Simulation summary

* low-density a-InGaZnO4 (ρ = 5.24 g/cm³), O atom (bonded to 1 Ga and 2 Zn; 3.57 Å from the defect) at interstitial H (charge -1; as a hydroxyl; nearest metals Ga at 2.4 Å, Zn at 2.5 Å, Ga at 2.6 Å, Zn at 2.6 Å and Zn at 3.0 Å): r2SCAN (remark: such values missed their lab check; a learned potential made the glass; metals trap two of the electrons, and in HSE06 such forms are almost never as stable as charge +1; includes a lasting rearrangement of the glass; the sign means little, as η is near 1) ¹⁷O quadrupole coupling constant (C_Q) 4.45 MHz, ηQ 0.97
* c-BP, Si interstitial defect, neutral defects at 1e20 cm⁻³: PBEsol (partly with r2SCAN force constants) + T-matrix and Boltzmann transport (remark: the same calculation in r2SCAN missed its lab check; from a small supercell, whose images affect the defect strongly) phonon thermal conductivity at 300 K including only the defect's force-constant perturbation and not its mass 194 W/(m·K)